DFT results

HSE06 predicts that iron(III) niobate (No. 65) (remark: not the ground state) has a Debye characteristic temperature from elastic data of 657.8 K.
PBEsol gives AuBaSn (No. 187) a Debye characteristic temperature from elastic data of 161.4 K.
PET-OMAD-S (machine-learned potential) gives Cd4SSeTe2 (No. 38) a Debye characteristic temperature from elastic data of 171.4 K.
PBEsol predicts that CHf3P2 (No. 71) has a Debye characteristic temperature from elastic data of 406.7 K.
PBEsol predicts that HgS4Te2Zn5 (No. 8) has a Debye characteristic temperature from elastic data of 254.1 K.
SevenNet-l3i5 (machine-learned potential) predicts that CuSe3SnY (No. 40) has a Debye characteristic temperature from elastic data of 187.1 K.
PBEsol predicts that AgInMgTi (No. 99) has a Debye characteristic temperature from elastic data of 295.2 K.
PBEsol predicts that BaSnTe2 (No. 166) has a Debye characteristic temperature from elastic data of 185.7 K.
PBEsol predicts that GaMo2 (No. 139) has a Debye characteristic temperature from elastic data of 421.8 K.
HSE06 predicts that CsNaS (No. 187) has a Debye characteristic temperature from elastic data of 183.8 K.
PBEsol predicts that Ca2GaNiPt (No. 44) has a Debye characteristic temperature from elastic data of 276.9 K.
LDA gives Li2Ca2PAs (P-6m2) a Debye characteristic temperature from elastic data of 481.8 K.
HSE06 predicts that Ir2SnY (No. 139) has a Debye characteristic temperature from elastic data of 316.2 K.
PBEsol predicts that Rh5W3 (No. 38) has a Debye characteristic temperature from elastic data of 444.6 K.
PBEsol gives Na2S4SbSc (No. 10) a Debye characteristic temperature from elastic data of 367.1 K.
PBEsol gives TlSbBr6 (C2/m) a Debye characteristic temperature from elastic data of 84.81 K.
PBEsol gives ClO2SbSr (No. 63) a Debye characteristic temperature from elastic data of 295.5 K.
PBEsol gives HgMgTe4Zn2 (No. 156) a Debye characteristic temperature from elastic data of 178.0 K.
PBEsol gives NaGeCl3 (R3c) a Debye characteristic temperature from elastic data of 147.6 K.
PBEsol predicts that HfIn2 (P4/mmm) has a Debye characteristic temperature from elastic data of 199.7 K.
HSE12s predicts that InMo3 (No. 123) has a Debye characteristic temperature from elastic data of 393.6 K.
HSE06 predicts that AgInMg2Se4 (No. 121) has a Debye characteristic temperature from elastic data of 210.6 K.
PBEsol predicts that Al5Nb3 (No. 65) has a Debye characteristic temperature from elastic data of 503.1 K.
PBEsol gives HgCd3SSe3 (Cm) a Debye characteristic temperature from elastic data of 177.8 K.